DFT results

H-covered Si(001)-2×1, strained by +3.0% in its plane, reaction Si2H6(g) + H* → SiH3* + SiH4(g) (exchange with a surface group; the molecule's Si atom gives one of its own H atoms to the leaving group, and takes the surface's) at a surface Si atom, A = 2.51 nm² per surface cell; transition-state theory on ωB97M-V//r2SCAN+rVV10 (remark: not checked against measurements); log10 of the rate constant in s⁻¹ from the adsorbed state at 800 °C: 4.3; log10 of the rate constant in s⁻¹ from the adsorbed state at 1000 °C: 5.6
H-precovered GaN(0001), reaction site excepted, reaction CH3* + H* → CH2* + H2(g) (elimination from an adsorbed fragment; the group's H leaves with the other site's H) at two neighbouring top atoms (Ga-CH3 and Ga-H), H-covered to 0.75 monolayer, 1.05 nm² periodic surface cell; transition-state theory on HSE06-D3(BJ)//r2SCAN+rVV10 (remark: not checked against measurements); base-10 logarithm of the barrier-crossing rate constant in s⁻¹ at 700 °C: -0.4; base-10 logarithm of the barrier-crossing rate constant in s⁻¹ at 900 °C: 1.7; base-10 logarithm of the barrier-crossing rate constant in s⁻¹ at 1100 °C: 3.2
(10-10) surface of β-Si3N4 covered by 4.5 NH2 and 4.5 NH per nm², reaction NH2* + H2S → SH* + NH3 (surface group's replacement), A = 1.32 nm² per surface cell; transition-state theory on HSE06-D3(BJ)//r2SCAN+rVV10 (remark: not checked against measurements); log10 of the rate coefficient in s⁻¹ for the barrier crossing out of an intermediate at 300 °C: 3.0; log10 of the rate coefficient in s⁻¹ for the barrier crossing out of an intermediate at 400 °C: 4.4
amorphous SiO2 with 4.1 OH groups per square nanometer, reaction O-H* + O-Si(nPr)Cl2* → (O)2Si(nPr)Cl* + HCl (later ligand exchange; following O-H* + Si(nPr)Cl3 → O-Si(nPr)Cl2* + HCl; the grafted Si is bonded to one O of the surface), A = 1.45 nm² per surface cell; transition-state theory on rev-vdW-DF2//r2SCAN+rVV10 (remark: r2SCAN+rVV10 missed its lab check on barriers; a higher saddle may lie on the way; one patch of a glass that a learned potential made); base-10 logarithm of the barrier-crossing rate constant in s⁻¹ at 100 °C: -3.8; base-10 logarithm of the barrier-crossing rate constant in s⁻¹ at 200 °C: -0.6; base-10 logarithm of the barrier-crossing rate constant in s⁻¹ at 300 °C: 1.5; base-10 logarithm of the barrier-crossing rate constant in s⁻¹ at 400 °C: 3.0
(001)-(2×1) surface of Si0.5Ge0.5, hydrogen-terminated away from the reaction site, reaction SiHCl3(g) → SiHCl2* + Cl* (dissociative adsorption) at the two atoms of one dimer (bare Si and bare Si), A = 2.46 nm² per surface cell; transition-state theory on r2SCAN+rVV10 (remark: this method missed its lab check on barriers; one random arrangement of the alloy); log10 of the rate constant in s⁻¹ from the adsorbed state at 800 °C: 10.6; log10 of the rate constant in s⁻¹ from the adsorbed state at 1000 °C: 10.8
Mo(110) with 0.9 F per nm² on its terrace, etch step *MoF4 + *F → MoF5(g) (the Mo is an adatom, and takes F from the terrace), 1.12 nm² cell; transition-state theory on RPBE//r2SCAN+rVV10 (remark: not checked against measurements; the products lie above the transition state); log10 of the first-order rate constant k (s⁻¹) for crossing the barrier at 25 °C: -6.3; log10 of the first-order rate constant k (s⁻¹) for crossing the barrier at 250 °C: 1.7; log10 of the first-order rate constant k (s⁻¹) for crossing the barrier at 600 °C: 5.9
hydroxylated α-Al2O3 substrate, (0001) face, bridging OH site density 15.3 nm⁻², reaction O-H* + (O)2AlEt* → (O)3Al* + C2H6 (later ligand exchange; following O-H* + AlEt3 → O-AlEt2* + C2H6 and then O-H* + O-AlEt2* → (O)2AlEt* + C2H6; the grafted Al is bonded to one Al, two O and one OH of the surface), A = 1.37 nm² per surface cell; transition-state theory on HSE06-D3(BJ)//r2SCAN+rVV10 (remark: r2SCAN+rVV10 missed its lab check on barriers); base-10 logarithm of the barrier-crossing rate constant in s⁻¹ at 100 °C: -13.2; base-10 logarithm of the barrier-crossing rate constant in s⁻¹ at 200 °C: -7.9; base-10 logarithm of the barrier-crossing rate constant in s⁻¹ at 300 °C: -4.4; base-10 logarithm of the barrier-crossing rate constant in s⁻¹ at 400 °C: -1.9
Ge(100)-(2×1), with one Cl on each dimer atom, etch step (*Ge)2(*GeCl)GeCl + H2O(g) + H2O(g) → (*Ge)2(*GeCl)Ge(OH) + HCl(g) + H2O(g) (H2O replacing Cl, with a second H2O as the proton's relay), 1.28 nm² cell; transition-state theory on r2SCAN+rVV10 (remark: this method missed its lab check on barriers; a higher saddle may lie on the way; a lower path may exist; the products lie above the transition state; the saddle may be that of another motion); log10 of the rate constant in s⁻¹ for reaction from the adsorbed state at 25 °C: -2.9; log10 of the rate constant in s⁻¹ for reaction from the adsorbed state at 250 °C: 3.1; log10 of the rate constant in s⁻¹ for reaction from the adsorbed state at 600 °C: 6.2
hydroxylated rutile SnO2(110), with 4.7 terminal OH and 4.7 bridging OH per nm², reaction O-H* + O-GaMe2* → (O)2GaMe* + CH4 (later ligand exchange; following O-H* + GaMe3 → O-GaMe2* + CH4; the grafted Ga is bonded to one O and one OH of the surface), 1.29 nm² cell; transition-state theory on rev-vdW-DF2//r2SCAN+rVV10 (remark: r2SCAN+rVV10 missed its lab check on barriers; other bonds change too; sensitive to the slab's thickness); base-10 logarithm of the barrier-crossing rate constant in s⁻¹ at 100 °C: -2.8; base-10 logarithm of the barrier-crossing rate constant in s⁻¹ at 200 °C: 0.4; base-10 logarithm of the barrier-crossing rate constant in s⁻¹ at 300 °C: 2.4; base-10 logarithm of the barrier-crossing rate constant in s⁻¹ at 400 °C: 3.9